DFT results

Q: What does WC give for rhombohedral Fe3N8 (R-3m) (magnetic moments in a 120° arrangement)?
A: The net magnetic moment is 0.0 μB per atom.

Task: estimate the DFT (PBEsol) result for cubic Cr11Si5 (Pm-3m) (remark: doubtful).
Answer: net magnetic moment 0.4 μB per atom

Q: What does M06-SX give for Rb2NaFeBr6 (Fm-3m) (remark: not the ground state)?
A: The net magnetic moment is 0.5 μB per atom.

Task: estimate the r2SCAN meta-GGA result for Fe5BSi2 (I4/mcm).
Answer: net magnetic moment 1.3 μB per atom

Q: What does WC give for cubic CuCr5Se8 (F-43m) (-2.4% isotropic strain within the (001) plane)?
A: The net magnetic moment is 1.1 μB per atom.

Task: estimate the HSEsol result for infinite-layer nickelate GdNiO2 (at 8 gigapascals).
Answer: net magnetic moment 2.0 μB per atom

Q: What does DFT (PBEsol) give for LiHoO2 (R-3m)?
A: The net magnetic moment is 1.0 μB per atom.

Q: What does DFT (PBEsol) give for tetragonal FeRu4In5 (P4/mmm)?
A: The net magnetic moment is 0.2 μB per atom.